Computed values

Crystal & Symmetry & System & Method & Result \\
\hline
AgIn2 & P-3m1, #164 & (10-11) surface plane, slab thickness = 5.4 Å & PBE & electronic DOS in a window of about ±0.2 eV centered on the Fermi energy 0.521 states/eV per atom \\
rhodium monoboride & P63/mmc, #194 & - & PBE & electronic DOS in a window of about ±0.2 eV centered on the Fermi energy 0.132 states/eV per atom \\
MnAlGe & - & (001) film, about 12 Å thick, with Mg for the outermost Al & PBEsol & electronic DOS in a window of about ±0.2 eV centered on the Fermi energy 0.395 states/eV per atom; spin polarization near E_F 14.50 %; maximum local spin moment 1.886 Bohr magnetons \\
columbium carbide & F-43m, #216 & - & r2SCAN & electronic DOS in a window of about ±0.2 eV centered on the Fermi energy 0.428 states/eV per atom; ⟨v_F⟩ 5.985 10⁵ m/s \\